{"formula": "Pd8Ge2As", "sg": "C2/m", "case": "(20-1) surface", "xc": "DFT-r2SCAN", "surface energy [J/m²]": 1.4}
{"formula": "Ca3VN3", "sg": "Cmcm", "xc": "DFT-r2SCAN", "density [g/cm³]": 3.20, "energy above competing phases [meV/atom]": -38, "cohesive energy [eV/atom]": 4.88}
{"formula": "PrPdPb", "sg": "P-62m", "xc": "DFT-r2SCAN", "remark": "4f moments left out", "magnetic moment [μB per atom]": 0.0}
{"formula": "Ba8Sr23RhO32", "sg": "Pmmm", "xc": "PBE0", "remark": "the magnetic order is undecided", "magnetic moment [μB per atom]": 0.0}
{"formula": "Mg15TaSi16O48", "sg": "Cm", "xc": "DFT-r2SCAN", "volume [Å³ per atom]": 9}
{"formula": "AgSi31B16P16", "sg": "C2", "xc": "DFT-r2SCAN", "computed band gap [eV]": 0.0}
{"formula": "GaNb(PO4)2(SO4)", "sg": "Cc", "case": "substitutional selenium impurity at the phosphorus site", "xc": "the study of a defect in HSE06 (with r2SCAN's lattice and size correction)", "defect's acceptor level by HSE06, above the valence-band top [eV]": 2.20, "defect's deepest level by HSE06, from the nearer band edge [eV]": 2.20, "dopant donor level below the conduction-band bottom, by HSE06 [eV]": 2.27}
{"formula": "CoGa14AlO24", "sg": "P1", "xc": "DFT-r2SCAN", "shear modulus [GPa]": 84, "Young's modulus [GPa]": 219}
{"formula": "Zr2NbB6", "sg": "P6/mmm", "case": "(11-26) slab", "xc": "DFT-r2SCAN", "surface energy [J/m²]": 2.7}
{"formula": "Ta2Te3", "sg": "C2/m", "xc": "rev-vdW-DF2", "magnetic moment [μB per atom]": 0.0}
{"formula": "AlTiN2", "sg": "R-3m", "xc": "DFT (LDA)", "magnetic moment [μB per atom]": 0.0}
{"formula": "TaWSi4", "sg": "P4/mmm", "xc": "DFT-r2SCAN", "magnetic moment [μB per atom]": 0.0}